DFT results

compound; space group; system; measured; method; remark; electron band mass [m_0]
ScGaN2; P-4m2; +3% uniaxial strain along [100]; -; PBEsol; -; 0.29
InBAlN₃; Cm, monoclinic; -; -; PBE; -; 0.27
AgCu₂Al₃O₆; C2/m, monoclinic; (001) biaxial strain, ε = -1.5%; -; PBE; -; 0.63
BaSnHf2O6; Pmm2; +1.6% biaxial strain in the (001) plane; -; GLLB-SC; doubtful; 0.84
Zn2As2O7; C2/m; -1% uniaxial strain along [010]; -; PBE; -; 0.27
Li2TaSbO6; R3; +2.4% biaxial strain in the (11-20) plane, other dimensions held; -; RPBE; doubtful; 0.64
half-Heusler ZrCoBi; -; -; -; r2SCAN; -; 1.56
arsenopyrite FeAsS; -; -; -; PBEsol; -; 2.66
Pb3Se2Te; Immm; -2.4% uniaxial strain along [010], other dimensions held; -; PBE; doubtful; 0.13
SrYGaO₄; I4mm, tetragonal; at a pressure of 8 GPa; -; LDA; -; 0.56
ScInTe₃; P3m1, trigonal; -; -; r2SCAN+SOC; -; 0.50
Hf₂ZrSnO₈; Amm2, orthorhombic; -; -; TPSS; -; 0.60
CsNaO₈I₂; R-3m, rhombohedral; -; -; PBEsol; -; 0.60
YLaSi2O7; C2; on the lattice of YLuSi2O7; -; PBE; -; 0.59
Y3CCl5; P-62m; -; -; PBEsol; -; 0.38
I-AuBr; I41/amd; +1.2% shear strain between [001] and [100]; -; PBE+D3(BJ); -; 0.18
Hf₂Si₃C₅; R3m, rhombohedral; (0001) biaxial strain, ε = +2%; -; PBE; -; 0.73
SrCaTi₂O₆; Cmcm, orthorhombic; -; -; PW91; doubtful; 0.69
ordered MoS₁.₂₅Se₀.₇₅; Pm, monoclinic; -; -; GFN1-xTB (tight binding); -; 0.88
Sb4S3Se3; P21/m; -0.5% biaxial strain in the (001) plane; -; PBE+D3(BJ); -; 0.38
gray selenium (Se); -; -2.25% strain along the [11-20] axis, no transverse cell relaxation; -; PBE+D3(BJ); -; 0.09
Sn₃Hf₃N₈; Imm2, orthorhombic; -; -; PBEsol; -; 0.24
LiAgIn2Se4; I-4; -; -; PBEsol; -; 0.11
cubic BaTiO₃; Pm-3m, cubic; under biaxial strain of +2% in the (111) plane, other dimensions fixed; BaTiO3 (P4mm): electron mass = 6.5 m_e (n-type); PBE; -; 0.62
TiSiO₄; P2, monoclinic; ε_[010] = -1.2%, uniaxial; -; PBEsol; -; 1.70
ordered Cs₀.₅Rb₀.₅I; P4/mmm, tetragonal; -; -; PBE; -; 0.32
ordered Mg₀.₅Zn₀.₅O; C2/m, monoclinic; -; -; PBEsol; -; 0.27
WMo₃S₃Te₅; Pm, monoclinic; at a pressure of 2 GPa; -; rev-vdW-DF2; -; 0.55
TaNbO₅; P2/m, monoclinic; -; -; PBEsol; doubtful; 0.42
CdGeN₂; P2₁/c, monoclinic; -; -; PBEsol; -; 0.10
Na₂TeO₃; Pma2, orthorhombic; ε_[100] = +1.5%, uniaxial; -; PBE; -; 1.01
Mg2SnSiN4; I-4; -; -; rev-vdW-DF2; -; 0.26